Calculated properties

Calculations on KNa₂Mg₂F₇ (space group I4/mmm) with TDDFT on the F centre (PBE0, in an embedded cluster) yield a TDDFT ⟨E_abs⟩ of the F center of 3.79 eV, a TDDFT transition energy of the lowest F-center sub-band of 3.50 eV and a TD-DFT splitting of the F-centre absorption band of 0.89 eV.
With TDDFT on the F centre (PBE0, in an embedded cluster), we obtain for fluorite-type MgF2 (space group Fm-3m) a TDDFT ⟨E_abs⟩ of the F center of 4.37 eV, a TDDFT transition energy of the lowest F-center sub-band of 4.37 eV and a TD-DFT splitting of the F-centre absorption band of 0.00 eV.
With TDDFT on the F centre (PBE0, in an embedded cluster), we obtain for Rb₄CaCl₆ (space group R3̄c) a TDDFT ⟨E_abs⟩ of the F center of 2.47 eV, a TDDFT transition energy of the lowest F-center sub-band of 2.35 eV and a TD-DFT splitting of the F-centre absorption band of 0.28 eV.
With TDDFT on the F centre (PBE0, in an embedded cluster), we obtain for NaLiS (space group P4/nmm) a TDDFT ⟨E_abs⟩ of the F center of 2.92 eV, a TDDFT transition energy of the lowest F-center sub-band of 2.69 eV and a TD-DFT splitting of the F-centre absorption band of 0.36 eV.
With TDDFT on the F centre (PBE0, in an embedded cluster), we obtain for Na2S (space group Pnma) a TDDFT ⟨E_abs⟩ of the F center of 2.67 eV, a TDDFT transition energy of the lowest F-center sub-band of 2.57 eV and a TD-DFT splitting of the F-centre absorption band of 0.18 eV.
With TDDFT on the F centre (PBE0, in an embedded cluster), we obtain for wurtzite beryllium telluride a TDDFT ⟨E_abs⟩ of the F center of 1.83 eV, a TDDFT transition energy of the lowest F-center sub-band of 1.75 eV and a TD-DFT splitting of the F-centre absorption band of 0.13 eV.
Calculations on rock-salt CaSe (space group Fm-3m) with TDDFT on the F centre (PBE0, in an embedded cluster) yield a TDDFT ⟨E_abs⟩ of the F center of 2.53 eV, a TDDFT transition energy of the lowest F-center sub-band of 2.53 eV and a TD-DFT splitting of the F-centre absorption band of 0.00 eV.
With TDDFT on the F centre (PBE0, in an embedded cluster), we obtain for sodalite-type C4A3 a TDDFT ⟨E_abs⟩ of the F center of 3.18 eV, a TDDFT transition energy of the lowest F-center sub-band of 3.18 eV and a TD-DFT splitting of the F-centre absorption band of 0.00 eV.